Computed values

ZnCd₂Mg₃Se₆ in P3m1 was studied in DFT-PBEsol, where its single-crystal elastic constant C13 equals 36.38 GPa, its single-crystal elastic constant C33 equals 82.91 GPa, its single-crystal elastic constant C44 equals 13.93 GPa, its Hill-averaged Poisson ratio equals 0.359, its isotropic aggregate VP equals 4.045 km/s and its transverse wave speed cT in a polycrystalline solid equals 1.898 km/s.
SnPbMgSe₃ in P3m1 was studied in DFT (r2SCAN), where its single-crystal elastic constant C13 equals 41.39 GPa, its single-crystal elastic constant C33 equals 90.65 GPa, its single-crystal elastic constant C44 equals 38.76 GPa, its Hill-averaged Poisson ratio equals 0.279, its isotropic aggregate VP equals 3.901 km/s and its transverse wave speed cT in a polycrystalline solid equals 2.160 km/s.
SrCaSTe in R3m was studied in hybrid DFT (HSE06), where its single-crystal elastic constant C13 equals 28.89 GPa, its single-crystal elastic constant C33 equals 76.72 GPa, its single-crystal elastic constant C44 equals 34.97 GPa, its Hill-averaged Poisson ratio equals 0.235, its isotropic aggregate VP equals 4.544 km/s and its transverse wave speed cT in a polycrystalline solid equals 2.675 km/s.
SnGaO₃ in P-31m (lattice fixed to that of AlSnO₃) was studied in DFT-PBEsol, where its single-crystal elastic constant C13 equals 82.61 GPa, its single-crystal elastic constant C33 equals 178.2 GPa, its single-crystal elastic constant C44 equals 12.43 GPa and its Hill-averaged Poisson ratio equals 0.387.
CoGdGe₃ in I4mm was studied in DFT-PBEsol, where its single-crystal elastic constant C13 equals 71.77 GPa, its single-crystal elastic constant C33 equals 185.4 GPa, its single-crystal elastic constant C44 equals 48.91 GPa, its maximum spin magnetic moment on a single atom equals 6.920 μB, its Hill-averaged Poisson ratio equals 0.285 and its isotropic aggregate VP equals 4.687 km/s.
Within DFT (r2SCAN), Mn2Rh3Ge in P-3m1 is found to have a single-crystal elastic constant C13 of 119.0 GPa, a single-crystal elastic constant C33 of 345.5 GPa, a single-crystal elastic constant C44 of 89.40 GPa, a maximum spin magnetic moment on a single atom of 3.949 μB, a local orbital moment on the most magnetic species of 0.014 μB and a Hill-averaged Poisson ratio of 0.288.
Ga₆Te₂Se₃S in P3m1 was studied in rev-vdW-DF2, where its single-crystal elastic constant C13 equals 11.52 GPa, its single-crystal elastic constant C33 equals 32.40 GPa, its single-crystal elastic constant C44 equals 10.55 GPa and its Hill-averaged Poisson ratio equals 0.239.
Within DFT (r2SCAN), Al₂CuCoRh₂Ti₂ in P-4m2 is found to have a single-crystal elastic constant C13 of 149.2 GPa, a single-crystal elastic constant C33 of 248.9 GPa, a single-crystal elastic constant C44 of 110.4 GPa, a maximum spin magnetic moment on a single atom of 1.421 μB, a local orbital moment on the most magnetic species of 0.034 μB and a Hill-averaged Poisson ratio of 0.306.